First-principles data

the gas-phase reaction [Sr(OMe)2]2 → 2 Sr(OMe)2 by a collision-limit estimate on r2SCAN-D4//PBE0-D3(BJ) (remark: not checked against measurements) => log₁₀ of the upper-bound high-pressure-limit rate coefficient in s⁻¹ at 300 °C -1.6, log₁₀ of the upper-bound high-pressure-limit rate coefficient in s⁻¹ at 400 °C 1.6
monoclinic HfO₂(-111) with hydroxyl coverages of 2.3 OH/nm² (terminal) and 2.3 OH/nm² (bridging), reaction O-H* + O-AlMe(OiPr)* → (O)2Al(OiPr)* + CH4 (later ligand exchange; following O-H* + AlMe2(OiPr) → O-AlMe(OiPr)* + CH4; the grafted Al is bonded to one O and one OH of the surface), 1.31 nm² surface cell by RPBE//r2SCAN+rVV10 (remark: r2SCAN+rVV10 missed its lab check on barriers) => forward reaction barrier, E_a,fwd 1.75 eV, backward barrier from the adsorbed products 1.05 eV